Calculated properties

ordered GaTe₀.₅Se₀.₅, neutral Se monovacancy (V_{Se}) in a sheet, periodic cell with 32 atoms
functional: r2SCAN
ionization potential: 5.45 eV

Mo₄S₅Se₂Te [Pm], sheet, 3 monolayers
functional: r²SCAN+D3(BJ)
remark: doubtful
ionization potential: 4.29 eV

CsCdAs(100) surface [P4/nmm], d_slab = 6.9 Å
functional: HSE06
ionization potential: 3.31 eV

BaSrZn₂SiSn(112̄0) surface [P3m1], d_slab = 8.9 Å
functional: PBEsol
ionization potential: 3.38 eV

PtSSe [C2/m], sheet, 1-layer-thick film
functional: rVV10
ionization potential: 6.04 eV

orthorhombic TlO4Cl [Pnma], (001) surface, 7.5 Å film
functional: LDA
ionization potential: 7.47 eV

WMoS₃Se [Pmc2₁], sheet, 1-layer-thick film
functional: HSE06+D3
remark: doubtful
ionization potential: 6.25 eV

CaAg₂SnS₄(100) surface [I4̄2m], d_slab = 15.3 Å
functional: sX-LDA
ionization potential: 6.37 eV

CdSn₄Se₅(100) surface [I4/m], d_slab = 14.0 Å
functional: PBEsol
ionization potential: 4.15 eV

NaZnAsO₄(100) surface [I4̄], d_slab = 12.8 Å
functional: r2SCAN
ionization potential: 7.22 eV

Na₂ZrCl₆ [R3̄], sheet, 4 monolayers
functional: HSEsol
ionization potential: 8.93 eV

YNbIr₂Sb₂(100) surface [Pmn2₁], d_slab = 8.9 Å
functional: revTPSS
ionization potential: 3.95 eV

Ga₃AlAs₃Sb(112̄0) surface [R3m], d_slab = 8.2 Å
functional: PBEsol
ionization potential: 4.93 eV

InGeBr₃(101̄1) surface [R3̄], d_slab = 12.2 Å
functional: r2SCAN
ionization potential: 5.39 eV

CsNaPH(112̄0) surface [P3m1], d_slab = 10.2 Å
functional: optB86b-vdW
ionization potential: 3.00 eV

YbF₃, (010) film, approx. thickness 10 Å, Br instead of the outermost F
functional: r2SCAN
remark: doubtful: the result may owe much to the strain of another method's geometry; 4f levels left out
ionization potential: 5.50 eV